Simulation summary

Crystal & Case & Method & Remark & Result \\
\hline
hydroxylated α-Al$_2$O$_3$(1-102) with 4.1 terminal and 4.1 bridging OH per nm² & ordered monolayer of the silanetriol C6H8O3Si (O-H* + R-Si(OH)3 → O-Si(OH)2R* + H2O, R = phenyl), grafting density 4.11 molecules/nm², 2 per simulation cell & optB88-vdW on rev-vdW-DF2 geometries & this kind of calculation missed its lab check; such changes were mostly too negative; the silanes aren't cross-linked; protons moved, so the layer isn't quite the equation's product & change in work function on coating (the step in the vacuum level, with no band bending) -0.16 eV \\
clean GaN(10-10) surface & ordered monolayer of the thiol C11H24OS (R-SH → RS* + H*, R = 11-hydroxyundecyl, H* on a surface anion), grafting density 3.04 molecules/nm², 1 per simulation cell & r2SCAN+rVV10 on rev-vdW-DF2 geometries & this kind of calculation missed its lab check; such changes were mostly too negative & change in work function on coating (the step in the vacuum level, with no band bending) -0.50 eV \\
bare RuAl(110) & ordered monolayer of the alcohol C8H18O (R-OH → RO* + ½ H2, R = octyl), 3.19 molecules per nm², 2 per cell & BEEF-vdW on rev-vdW-DF2 geometries & this kind of calculation missed its lab check; r2SCAN+rVV10's magnetism here may be an artefact; such changes were mostly too negative & change in work function on coating -1.46 eV \\
(111) face of bare aluminum & ordered monolayer of the phosphonic acid C7H9O3P (R-PO(OH)2 → RPO3H* + ½ H2, R = benzyl), grafting density 4.15 molecules/nm², 2 per simulation cell & r2SCAN+rVV10 on rev-vdW-DF2 geometries & this kind of calculation missed its lab check; such changes were mostly too negative; a thicker slab binds a little more weakly & change in work function on coating -1.72 eV \\
(111) face of bare silver & ordered monolayer of the phosphonic acid C4H11O3P (R-PO(OH)2 → RPO3* + H2, R = butyl), grafting density 3.47 molecules/nm², 1 per simulation cell & rev-vdW-DF2 & this kind of calculation missed its lab check; such changes were mostly too negative & change in work function on coating 0.07 eV \\
(111) face of bare platinum & ordered monolayer of the alkyne C10H18 (R-C≡CH → RCC* + ½ H2, R = octyl), grafting density 3.75 molecules/nm², 1 per simulation cell & r2SCAN+rVV10 on rev-vdW-DF2 geometries & this kind of calculation missed its lab check; such changes were mostly too negative & change in work function on coating -2.37 eV \\
clean rutile TiO$_2$(110) slab & ordered monolayer of the sulfonic acid C4H10O3S (R-SO3H → RSO3* + H*, R = butyl, H* on a surface anion), grafting density 3.49 molecules/nm², 2 per simulation cell & r2SCAN+rVV10 on rev-vdW-DF2 geometries & this kind of calculation missed its lab check; sensitive to the slab's thickness; such changes were mostly too negative & change in work function on coating (the step in the vacuum level, with no band bending) -0.57 eV \\
clean rutile SnO$_2$(110) slab & ordered monolayer of the alcohol C18H38O (R-OH → RO* + H*, R = octadecyl, H* on a surface anion), grafting density 3.11 molecules/nm², 2 per simulation cell & rev-vdW-DF2 & this kind of calculation missed its lab check; sensitive to the slab's thickness; such changes were mostly too negative & change in work function on coating (the step in the vacuum level, with no band bending) -1.20 eV \\
clean wurtzite ZnO(10-10) & ordered monolayer of the carboxylic acid C13H26O2 (R-COOH → RCOO* + H*, R = dodecyl, H* on a surface anion), grafting density 2.98 molecules/nm², 1 per simulation cell & rev-vdW-DF2 & this kind of calculation missed its lab check; such changes were mostly too negative & change in work function on coating (the step in the vacuum level, with no band bending) -0.79 eV \\
clean AlN(10-10) surface & ordered monolayer of the sulfonic acid C4H10O3S (R-SO3H → RSO3* + H*, R = butyl, H* on a surface anion), grafting density 3.24 molecules/nm², 1 per simulation cell & BEEF-vdW on rev-vdW-DF2 geometries & this kind of calculation missed its lab check; such changes were mostly too negative & change in work function on coating (the step in the vacuum level, with no band bending) -0.62 eV \\
bare Ga$_2$O$_3$(010) in its β phase & ordered monolayer of the thiol C18H38S (R-SH → RS* + H*, R = octadecyl, H* on a surface anion), grafting density 1.46 molecules/nm², 1 per simulation cell & r2SCAN+rVV10 on rev-vdW-DF2 geometries & this kind of calculation missed its lab check; such changes were mostly too negative; includes a rearrangement of the surface & change in work function on coating (the step in the vacuum level, with no band bending) -0.03 eV \\
ZrO$_2$(-111) (monoclinic, clean surface) & ordered monolayer of the sulfonic acid C4H10O3S (R-SO3H → RSO3* + H*, R = butyl, H* on a surface anion), grafting density 4.51 molecules/nm², 2 per simulation cell & r2SCAN+rVV10 on rev-vdW-DF2 geometries & this kind of calculation missed its lab check; such changes were mostly too negative & change in work function on coating (the step in the vacuum level, with no band bending) -0.79 eV \\
(111) face of bare rhodium & ordered monolayer of the sulfonic acid C4H10O3S (R-SO3H → RSO3* + ½ H2, R = butyl), grafting density 3.22 molecules/nm², 1 per simulation cell & r2SCAN+rVV10 on rev-vdW-DF2 geometries & this kind of calculation missed its lab check; such changes were mostly too negative & change in work function on coating -2.11 eV \\
(110) face of bare copper & ordered monolayer of the carboxylic acid C5H10O2 (R-COOH → RCOO* + ½ H2, R = butyl), grafting density 4.46 molecules/nm², 2 per simulation cell & r2SCAN+rVV10 on rev-vdW-DF2 geometries & this kind of calculation missed its lab check; such changes were mostly too negative; a thicker slab binds a little more weakly & change in work function on coating -0.30 eV \\